First-principles data

At the GGA-PBE level, trigonal Cd2CaAs2 (P-3m1, trigonal) (+3% biaxial strain in the (0001) plane, other dimensions held) shows an average distance from each atom to its closest neighbor of 2.871 Å, a d_min(Ca–first shell) of 3.156 Å and a maximum distance from Ca to its first-shell neighbors of 3.156 Å.